Relaxed structures from a DFT study of Al substituting for Hf at the (-111) twin boundary in monoclinic HfO2

They can include metastable forms and reference structures, such as a clean host or a free molecule. Learned potentials proposed many of the starting structures, and made any amorphous part.

A periodic cell (120 Hf and 240 O atoms), relaxed in r2SCAN:
360
Lattice="10.2331 -6.5272 0 9.9524 6.5272 0 3.0351 1.2752 31.4417" pbc="T T T"
O 1.638 0.734 0.072
O 8.367 0.735 0.072
O 15.095 0.734 0.073
O 10.013 -2.703 0.296
O 6.509 3.824 0.296
O 13.236 3.824 0.296
O 6.257 -0.548 0.5
O 12.986 -0.548 0.502
O 9.481 5.979 0.501
Hf 9.936 -4.914 0.556
Hf 6.432 1.613 0.556
Hf 13.16 1.613 0.557
Hf 8.265 -1.355 0.766
Hf 14.993 -1.355 0.767
Hf 11.488 5.172 0.766
Hf 5.053 -2.041 1.176
Hf 11.781 -2.041 1.178
Hf 8.276 4.487 1.179
O 6.973 -2.913 1.264
O 13.702 -2.913 1.265
Hf 3.253 1.572 1.281
Hf 9.982 1.572 1.282
Hf 16.71 1.572 1.282
O 10.196 3.615 1.264
O 3.463 -0.589 1.616
O 10.193 -0.589 1.617
O 16.92 -0.589 1.618
O 11.501 -4.062 1.866
O 7.996 2.466 1.867
O 14.725 2.465 1.867
O 8.719 -4.874 2.182
O 5.215 1.653 2.181
O 11.943 1.654 2.183
O 7.987 -0.904 2.826
O 14.714 -0.905 2.829
O 11.21 5.622 2.827
O 5.208 -1.737 3.213
O 11.937 -1.737 3.214
O 8.432 4.79 3.215
O 3.015 1.363 3.452
O 9.744 1.363 3.453
O 16.472 1.363 3.453
Hf 3.192 -0.824 3.741
Hf 9.923 -0.824 3.743
Hf 16.649 -0.824 3.745
O 9.765 -2.864 3.861
O 6.261 3.663 3.862
O 12.99 3.663 3.863
Hf 11.714 -3.783 4.014
Hf 8.21 2.745 4.016
Hf 14.938 2.745 4.015
Hf 8.471 -4.424 4.185
Hf 4.968 2.104 4.183
Hf 11.695 2.103 4.186
O 10.418 -5.31 4.357
Hf 6.729 -0.816 4.438
Hf 13.455 -0.814 4.442
O 6.914 1.217 4.358
O 13.643 1.218 4.357
Hf 9.951 5.712 4.441
O 6.957 -3.008 4.751
O 13.686 -3.007 4.75
O 10.181 3.519 4.752
O 4.735 0.078 4.946
O 11.464 0.078 4.949
O 18.191 0.078 4.951
O 8.65 -0.714 5.333
O 15.378 -0.712 5.336
O 11.873 5.815 5.333
O 11.504 -3.325 6.003
O 8.001 3.204 6.006
O 14.73 3.201 6.006
O 8.7 -4.147 6.374
O 5.199 2.38 6.372
O 11.926 2.381 6.375
O 6.478 -1.04 6.588
O 13.206 -1.038 6.591
O 9.701 5.487 6.59
Hf 6.714 -3.233 6.901
Hf 13.444 -3.233 6.896
Hf 9.938 3.293 6.902
O 3.02 1.259 7.01
O 9.748 1.258 7.008
O 16.476 1.258 7.015
Hf 4.97 0.367 7.145
Hf 11.695 0.37 7.157
Hf 18.421 0.368 7.154
Hf 1.722 -0.294 7.337
Hf 8.451 -0.294 7.338
Hf 15.178 -0.294 7.343
O 3.669 -1.185 7.464
O 10.398 -1.186 7.47
O 17.126 -1.187 7.471
Hf 10.208 -3.221 7.586
Hf 6.705 3.304 7.589
Hf 13.434 3.307 7.589
O 10.442 -5.415 7.896
O 6.945 1.113 7.896
O 13.671 1.114 7.9
O 8.222 -2.308 8.108
O 14.951 -2.31 8.108
O 11.447 4.22 8.11
O 12.148 -3.129 8.476
O 8.644 3.394 8.485
O 15.372 3.401 8.483
O 4.772 0.788 9.141
O 11.487 0.797 9.149
O 18.218 0.789 9.158
O 1.955 -0.008 9.525
O 8.686 -0.008 9.53
O 15.416 -0.006 9.535
O 9.97 -3.443 9.732
O 6.461 3.082 9.733
O 13.19 3.08 9.732
Hf 20.141 0.881 10.042
O 6.51 -1.146 10.141
O 13.237 -1.141 10.123
Hf 6.706 0.888 10.053
Hf 13.427 0.898 10.052
O 9.727 5.379 10.13
Hf 8.454 -2.031 10.3
Hf 15.183 -2.032 10.297
Hf 11.675 4.497 10.296
Hf 11.94 -2.667 10.464
Hf 8.429 3.836 10.484
Hf 15.164 3.835 10.484
O 13.886 -3.591 10.617
O 10.386 2.942 10.629
O 17.12 2.936 10.622
Hf 3.498 0.894 10.724
Hf 10.202 0.906 10.751
Hf 16.932 0.905 10.762
O 10.409 -1.284 11.037
O 17.138 -1.285 11.033
O 13.634 5.234 11.028
O 11.717 -4.721 11.262
O 8.207 1.814 11.283
O 14.941 1.814 11.283
O 5.422 0.973 11.639
O 12.142 0.971 11.635
O 18.894 0.975 11.662
O 8.224 -1.578 12.297
O 14.945 -1.589 12.294
O 11.435 4.985 12.289
O 12.165 -2.391 12.609
O 8.643 4.137 12.631
O 15.382 4.139 12.632
O 3.236 0.66 12.86
O 9.948 0.667 12.892
O 16.69 0.668 12.892
O 9.974 -3.534 13.219
Hf 10.176 -1.49 13.201
Hf 16.903 -1.49 13.192
O 6.43 2.994 13.194
O 13.171 2.996 13.182
Hf 13.396 5.027 13.191
Hf 11.89 -4.416 13.292
Hf 8.368 2.147 13.425
Hf 15.107 2.145 13.428
Hf 5.163 1.43 13.678
Hf 11.9 1.424 13.66
Hf 18.636 1.439 13.695
Hf 6.99 -1.533 13.901
Hf 13.725 -1.529 13.906
O 7.124 0.59 13.91
O 13.873 0.583 13.882
Hf 10.219 4.982 13.904
O 20.644 0.631 14.001
O 10.253 2.819 14.117
O 16.993 2.81 14.131
O 13.653 -3.756 14.188
O 5.036 -0.693 14.443
O 11.785 -0.674 14.412
O 18.529 -0.679 14.434
O 8.888 -1.281 14.784
O 15.637 -1.264 14.763
O 12.119 5.231 14.776
O 8.112 2.889 15.52
O 14.842 2.878 15.523
O 5.328 2.239 15.563
O 12.069 2.214 15.557
O 18.814 2.245 15.589
O 11.595 -3.206 15.824
O 6.88 -1.901 16.109
O 13.704 -1.894 16.111
O 10.113 4.611 16.111
O 3.525 0.417 16.25
O 10.263 0.376 16.249
O 17.001 0.416 16.232
Hf 10.15 2.439 16.35
Hf 13.621 -4.028 16.392
Hf 16.87 2.473 16.36
Hf 11.745 -1.1 16.558
Hf 5.034 -0.961 16.592
Hf 18.513 -0.96 16.594
Hf 8.445 -0.505 16.771
Hf 15.181 -0.505 16.76
Hf 11.672 6.007 16.752
O 13.204 0.347 16.97
O 6.454 0.391 17.032
O 19.921 0.385 17.035
Hf 6.685 2.442 17.006
Hf 13.412 2.39 17.012
Hf 10.173 -4.06 17.069
O 16.685 -1.932 17.286
O 13.169 4.586 17.28
O 9.876 -1.909 17.361
O 12.075 -4.989 17.576
O 8.59 1.555 17.605
O 15.327 1.555 17.614
O 4.636 2.59 17.975
O 11.37 2.559 17.967
O 18.081 2.584 17.993
O 12.09 -1.673 18.53
O 8.598 4.849 18.524
O 15.324 4.846 18.521
O 8.156 -0.81 18.907
O 14.912 -0.838 18.881
O 11.406 5.683 18.874
O 10.364 -3.894 19.221
O 6.854 2.633 19.192
O 13.586 2.625 19.193
Hf 10.135 -1.704 19.497
Hf 16.876 -1.729 19.47
O 3.622 0.329 19.499
O 10.342 0.337 19.536
O 17.082 0.329 19.517
Hf 13.371 4.792 19.462
Hf 11.885 -5.321 19.715
Hf 8.369 1.222 19.722
Hf 15.109 1.214 19.72
Hf 4.885 1.895 19.906
Hf 11.615 1.894 19.904
Hf 18.339 1.894 19.916
O 13.154 -3.773 20.114
Hf 6.643 -1.731 20.138
Hf 13.375 -1.733 20.132
O 9.656 2.76 20.124
O 16.378 2.757 20.14
Hf 9.875 4.792 20.134
O 13.141 0.448 20.438
O 19.869 0.445 20.438
O 6.401 0.458 20.448
O 8.619 -2.608 20.69
O 15.351 -2.614 20.683
O 11.851 3.913 20.68
O 11.437 -1.785 21.049
O 18.159 -1.791 21.038
O 14.649 4.744 21.037
O 8.587 0.724 21.71
O 15.321 0.716 21.708
O 11.817 7.248 21.7
O 4.655 1.587 22.079
O 11.389 1.583 22.08
O 18.118 1.584 22.082
O 6.872 -1.518 22.297
O 13.608 -1.521 22.295
O 10.102 5.006 22.293
Hf 6.641 0.671 22.602
Hf 13.373 0.666 22.598
Hf 20.102 0.668 22.597
O 10.341 -3.816 22.683
O 6.836 2.712 22.681
O 13.567 2.71 22.679
Hf 8.385 -2.924 22.871
Hf 15.114 -2.924 22.868
Hf 11.611 3.6 22.866
Hf 11.638 -2.273 23.038
Hf 8.133 4.256 23.033
Hf 14.859 4.256 23.032
O 9.681 -1.38 23.214
O 16.412 -1.381 23.215
O 12.906 5.146 23.211
Hf 3.149 0.662 23.296
Hf 9.877 0.662 23.296
Hf 16.605 0.661 23.297
O 13.144 -3.678 23.601
O 9.641 2.85 23.599
O 16.369 2.85 23.6
O 5.129 -0.251 23.812
O 11.862 -0.254 23.813
O 18.591 -0.254 23.811
O 7.928 0.605 24.189
O 14.657 0.604 24.187
O 21.387 0.602 24.184
O 15.317 -3.403 24.855
O 11.814 3.125 24.854
O 18.541 3.126 24.857
O 11.398 -2.578 25.215
O 7.894 3.949 25.212
O 14.622 3.949 25.211
O 3.383 0.882 25.447
O 10.112 0.882 25.447
O 16.841 0.882 25.447
Hf 13.379 -3.462 25.769
O 6.863 -1.424 25.782
O 13.592 -1.424 25.783
Hf 9.875 3.065 25.767
Hf 16.602 3.065 25.768
O 10.088 5.103 25.782
Hf 11.633 -0.558 25.987
Hf 18.362 -0.559 25.986
Hf 14.857 5.969 25.987
Hf 8.141 0.125 26.178
Hf 14.87 0.125 26.178
Hf 11.365 6.652 26.177
Hf 9.882 -3.476 26.427
O 6.172 1.003 26.361
O 12.901 1.003 26.36
O 19.63 1.003 26.358
Hf 6.378 3.051 26.426
Hf 13.107 3.05 26.425
O 9.657 -1.289 26.697
O 16.385 -1.29 26.696
O 12.881 5.238 26.696
O 11.855 -4.372 26.999
O 8.351 2.156 26.998
O 15.079 2.156 26.998
O 14.65 -3.526 27.376
O 11.146 3.001 27.375
O 17.874 3.001 27.377
O 11.878 -1.222 27.923
O 18.606 -1.221 27.923
O 15.101 5.305 27.923
O 7.926 -0.19 28.317
O 14.655 -0.19 28.316
O 11.15 6.337 28.315
O 10.122 -3.267 28.557
O 6.618 3.26 28.557
O 13.346 3.26 28.556
Hf 9.841 -1.08 28.859
Hf 16.569 -1.08 28.859
O 3.316 0.988 28.949
O 10.045 0.988 28.948
O 16.773 0.988 28.949
Hf 13.065 5.446 28.858
Hf 8.055 1.849 29.144
Hf 14.784 1.85 29.144
Hf 21.513 1.849 29.144
Hf 4.754 2.442 29.355
Hf 11.482 2.442 29.355
Hf 18.21 2.442 29.356
Hf 13.106 -1.124 29.522
Hf 9.602 5.403 29.521
Hf 16.33 5.403 29.522
O 6.225 0.949 29.675
O 12.954 0.949 29.674
O 19.682 0.949 29.674
O 13.029 -3.282 29.807
O 9.524 3.245 29.806
O 16.253 3.245 29.807
O 8.402 -1.935 30.109
O 15.13 -1.936 30.107
O 11.625 4.59 30.105
O 11.156 -0.922 30.347
O 17.885 -0.922 30.348
O 14.38 5.605 30.347
O 7.559 2.636 31.155
O 14.287 2.636 31.156
O 21.015 2.636 31.156

A periodic cell (1 Al, 119 Hf and 240 O atoms, charge -1), relaxed in r2SCAN:
360
Lattice="10.2331 -6.5272 0 9.9524 6.5272 0 3.0351 1.2752 31.4417" pbc="T T T"
O 1.633 0.69 0.123
O 8.36 0.69 0.123
O 15.089 0.692 0.123
O 10.011 -2.744 0.342
O 6.506 3.784 0.343
O 13.238 3.784 0.342
Hf 9.929 -4.956 0.604
O 6.25 -0.59 0.561
O 12.979 -0.59 0.559
Hf 6.423 1.57 0.604
Hf 13.153 1.572 0.602
O 9.476 5.937 0.561
Hf 8.257 -1.397 0.814
Hf 14.986 -1.397 0.813
Hf 11.482 5.131 0.816
Hf 5.043 -2.08 1.24
Hf 11.772 -2.081 1.235
Hf 8.268 4.445 1.235
O 6.963 -2.954 1.312
O 13.692 -2.954 1.312
Hf 3.247 1.53 1.333
Hf 9.975 1.529 1.332
Hf 16.704 1.53 1.333
O 10.189 3.573 1.313
O 3.456 -0.631 1.675
O 10.184 -0.632 1.672
O 16.914 -0.631 1.671
O 11.495 -4.103 1.92
O 7.99 2.424 1.918
O 14.718 2.425 1.921
O 8.713 -4.908 2.234
O 5.208 1.617 2.234
O 11.938 1.617 2.232
O 7.979 -0.952 2.884
O 14.71 -0.95 2.88
O 11.206 5.577 2.885
O 5.202 -1.777 3.274
O 11.931 -1.779 3.27
O 8.427 4.749 3.27
O 3.011 1.323 3.508
O 9.738 1.324 3.505
O 16.467 1.324 3.507
Hf 3.186 -0.863 3.805
Hf 9.91 -0.865 3.801
Hf 16.645 -0.865 3.799
O 9.761 -2.904 3.922
O 6.256 3.622 3.919
O 12.985 3.623 3.921
Hf 11.71 -3.822 4.074
Hf 8.205 2.705 4.071
Hf 14.934 2.705 4.075
Hf 8.466 -4.466 4.243
Hf 4.962 2.06 4.244
Hf 11.691 2.063 4.238
O 10.414 -5.35 4.408
O 6.909 1.176 4.407
O 13.638 1.177 4.41
Hf 6.722 -0.854 4.504
Hf 13.453 -0.856 4.495
Hf 9.947 5.673 4.501
O 6.954 -3.048 4.81
O 13.683 -3.049 4.809
O 10.178 3.48 4.806
O 4.731 0.038 5.011
O 11.459 0.039 4.999
O 18.189 0.039 5.001
O 15.374 -0.75 5.387
O 8.642 -0.746 5.393
O 11.87 5.782 5.396
O 11.503 -3.37 6.064
O 7.997 3.159 6.06
O 14.726 3.164 6.063
O 8.702 -4.185 6.432
O 5.196 2.337 6.433
O 11.924 2.341 6.427
O 13.203 -1.077 6.643
O 9.698 5.451 6.648
O 6.474 -1.075 6.652
Hf 6.711 -3.272 6.964
Hf 13.439 -3.272 6.963
Hf 9.938 3.256 6.956
O 3.022 1.22 7.084
O 9.744 1.221 7.068
O 16.475 1.22 7.063
Hf 4.964 0.334 7.235
Hf 11.694 0.33 7.206
Hf 18.423 0.333 7.221
Hf 1.72 -0.332 7.412
Hf 8.442 -0.329 7.408
Hf 15.177 -0.332 7.398
O 3.671 -1.224 7.532
O 10.393 -1.223 7.518
O 17.126 -1.225 7.523
Hf 10.208 -3.257 7.653
Hf 6.703 3.264 7.65
Hf 13.431 3.268 7.651
O 10.451 -5.45 7.96
O 6.932 1.075 7.969
O 13.672 1.077 7.952
O 8.221 -2.346 8.169
O 14.951 -2.347 8.159
O 11.446 4.18 8.163
O 12.146 -3.156 8.54
O 8.643 3.363 8.531
O 15.371 3.36 8.543
O 4.76 0.75 9.242
O 11.497 0.752 9.196
O 18.219 0.764 9.205
O 1.966 -0.043 9.6
O 8.682 -0.045 9.59
O 15.416 -0.046 9.58
O 9.969 -3.484 9.793
O 6.466 3.047 9.794
O 13.189 3.053 9.791
Hf 6.668 0.846 10.142
Hf 13.432 0.852 10.112
Hf 20.164 0.863 10.12
O 6.501 -1.183 10.196
O 13.237 -1.182 10.202
O 9.735 5.351 10.18
Hf 8.452 -2.064 10.365
Hf 15.183 -2.064 10.358
Hf 11.681 4.466 10.368
Hf 8.438 3.823 10.529
Hf 11.944 -2.738 10.554
Hf 15.154 3.802 10.552
O 13.899 -3.627 10.667
O 10.383 2.901 10.669
O 17.116 2.91 10.688
Hf 10.223 0.86 10.79
Hf 16.931 0.874 10.81
Hf 3.481 0.876 10.865
O 10.418 -1.332 11.09
O 17.144 -1.315 11.084
O 13.638 5.214 11.104
O 8.211 1.772 11.335
O 14.937 1.78 11.326
O 11.726 -4.756 11.351
O 12.145 0.946 11.687
O 18.872 0.938 11.689
O 5.441 0.956 11.781
O 8.209 -1.562 12.345
O 14.963 -1.626 12.341
O 11.446 4.91 12.354
O 12.175 -2.445 12.693
O 8.661 4.095 12.657
O 15.371 4.109 12.695
O 9.965 0.626 12.919
O 16.681 0.636 12.941
O 3.236 0.646 12.989
O 9.961 -3.57 13.236
O 13.16 2.968 13.245
Hf 10.174 -1.542 13.253
Hf 16.907 -1.52 13.251
O 6.48 2.961 13.334
Hf 13.407 5.015 13.267
Hf 8.39 2.076 13.375
Hf 11.908 -4.415 13.536
Hf 15.098 2.11 13.491
Hf 11.892 1.397 13.737
Hf 18.637 1.39 13.723
O 13.841 0.549 13.925
O 20.602 0.551 13.94
Hf 5.202 1.446 13.883
Hf 6.988 -1.578 13.969
Hf 13.72 -1.564 13.953
Hf 10.223 4.965 13.97
O 7.207 0.602 14.121
O 13.827 -3.735 14.217
O 10.145 2.746 14.242
O 16.996 2.798 14.155
O 5.075 -0.707 14.52
O 11.763 -0.73 14.479
O 18.517 -0.73 14.457
O 8.893 -1.357 14.825
O 15.618 -1.291 14.812
O 12.134 5.245 14.827
O 14.851 2.753 15.537
O 11.637 -3.693 15.586
O 12.066 2.207 15.608
O 18.807 2.197 15.602
O 5.423 2.272 15.846
O 8.068 3.2 15.961
O 13.597 -1.886 16.122
O 10.186 4.585 16.15
O 6.863 -1.941 16.166
O 10.264 0.377 16.25
O 16.996 0.361 16.245
O 3.553 0.425 16.317
Hf 16.879 2.398 16.391
Hf 13.686 -4.031 16.508
Hf 10.105 2.456 16.45
Hf 18.442 -1.185 16.599
Hf 11.763 -0.982 16.641
Hf 5.086 -0.904 16.692
Hf 8.459 -0.554 16.786
Hf 15.194 -0.543 16.8
Hf 11.668 5.993 16.82
O 19.913 0.297 17.002
Al 6.843 2.273 17.024
Hf 10.187 -4.19 17.07
O 6.511 0.413 17.086
O 13.16 0.366 17.129
Hf 13.418 2.407 17.055
O 9.938 -1.977 17.324
O 13.197 4.565 17.326
O 16.596 -1.891 17.372
O 8.612 1.46 17.608
O 12.065 -5.04 17.682
O 15.328 1.518 17.66
O 18.096 2.507 18.015
O 11.369 2.56 18.023
O 14.476 -3.679 18.257
O 12.081 -1.762 18.552
O 8.587 4.805 18.564
O 15.324 4.828 18.583
O 8.164 -0.901 18.919
O 11.397 5.623 18.928
O 14.882 -0.854 18.961
O 6.757 2.531 18.962
O 13.581 2.592 19.243
O 10.346 -3.952 19.25
Hf 10.128 -1.782 19.504
Hf 16.838 -1.803 19.455
O 3.609 0.292 19.522
O 10.332 0.278 19.509
Hf 13.351 4.745 19.51
O 17.063 0.264 19.584
Hf 8.336 1.167 19.688
Hf 11.863 -5.356 19.782
Hf 15.086 1.153 19.76
Hf 11.6 1.828 19.934
Hf 18.321 1.827 19.942
Hf 4.849 1.861 19.916
Hf 13.375 -1.844 20.123
O 9.625 2.688 20.133
Hf 6.645 -1.789 20.18
O 16.374 2.71 20.168
Hf 9.849 4.727 20.165
O 13.075 -3.85 20.392
O 6.41 0.436 20.459
O 13.122 0.391 20.475
O 19.853 0.388 20.485
O 8.616 -2.67 20.727
O 15.38 -2.697 20.73
O 11.828 3.848 20.728
O 11.415 -1.8 21.068
O 7.908 4.622 21.055
O 14.638 4.706 21.085
O 8.582 0.664 21.714
O 15.306 0.683 21.755
O 11.799 7.102 21.757
O 4.657 1.51 22.115
O 11.373 1.523 22.11
O 18.107 1.523 22.128
O 6.867 -1.578 22.329
O 13.606 -1.581 22.313
O 10.075 4.939 22.334
Hf 6.634 0.611 22.614
Hf 13.358 0.599 22.619
Hf 20.091 0.597 22.64
O 10.343 -3.884 22.699
O 6.826 2.643 22.738
O 13.551 2.648 22.721
Hf 8.38 -2.988 22.896
Hf 15.099 -2.992 22.888
Hf 11.596 3.539 22.899
Hf 11.637 -2.336 23.036
Hf 8.115 4.193 23.052
Hf 14.845 4.193 23.068
O 9.679 -1.449 23.243
O 16.401 -1.442 23.239
Hf 3.142 0.595 23.326
Hf 9.857 0.595 23.307
Hf 16.59 0.6 23.331
O 12.896 5.075 23.277
O 13.139 -3.742 23.636
O 9.628 2.786 23.637
O 16.36 2.796 23.642
O 11.854 -0.321 23.841
O 5.125 -0.317 23.851
O 18.579 -0.319 23.853
O 7.922 0.531 24.212
O 14.645 0.537 24.225
O 21.376 0.552 24.232
O 15.306 -3.448 24.894
O 11.801 3.067 24.897
O 18.537 3.068 24.892
O 11.392 -2.639 25.245
O 7.886 3.89 25.255
O 14.615 3.889 25.258
O 3.377 0.823 25.487
O 10.102 0.822 25.476
O 16.832 0.825 25.486
Hf 13.37 -3.52 25.796
O 6.857 -1.483 25.83
O 13.582 -1.483 25.832
Hf 9.864 3.004 25.797
Hf 16.596 3.007 25.802
O 10.08 5.044 25.83
Hf 11.622 -0.617 26.009
Hf 18.353 -0.617 26.02
Hf 14.849 5.912 26.018
Hf 8.134 0.07 26.204
Hf 14.858 0.07 26.211
Hf 11.357 6.596 26.214
O 6.168 0.948 26.388
O 12.892 0.946 26.394
O 19.622 0.946 26.399
Hf 9.877 -3.533 26.459
Hf 6.366 2.996 26.458
Hf 13.094 2.994 26.463
O 9.65 -1.344 26.734
O 16.377 -1.341 26.739
O 12.873 5.183 26.741
O 11.849 -4.427 27.04
O 8.345 2.097 27.037
O 15.071 2.099 27.041
O 14.642 -3.588 27.416
O 11.136 2.94 27.417
O 17.868 2.941 27.416
O 11.867 -1.261 27.966
O 18.597 -1.264 27.97
O 15.093 5.266 27.969
O 7.921 -0.238 28.356
O 14.648 -0.238 28.361
O 11.144 6.288 28.362
O 10.118 -3.315 28.595
O 6.613 3.212 28.594
O 13.34 3.212 28.598
Hf 9.836 -1.127 28.895
Hf 16.564 -1.128 28.898
Hf 13.061 5.4 28.901
O 3.306 0.941 29.004
O 10.034 0.941 29.004
O 16.763 0.941 29.002
Hf 8.049 1.801 29.179
Hf 14.777 1.801 29.183
Hf 21.506 1.802 29.183
Hf 4.747 2.399 29.395
Hf 11.474 2.399 29.396
Hf 18.204 2.399 29.395
Hf 13.097 -1.169 29.561
Hf 9.594 5.359 29.565
Hf 16.325 5.359 29.562
O 6.221 0.905 29.718
O 12.947 0.905 29.72
O 19.676 0.905 29.721
O 13.019 -3.327 29.852
O 9.514 3.2 29.853
O 16.243 3.2 29.852
O 8.396 -1.993 30.136
O 15.124 -1.993 30.14
O 11.62 4.537 30.144
O 11.147 -0.967 30.395
O 17.876 -0.967 30.396
O 14.374 5.561 30.398
O 7.551 2.59 31.207
O 14.28 2.59 31.207
O 21.009 2.59 31.208
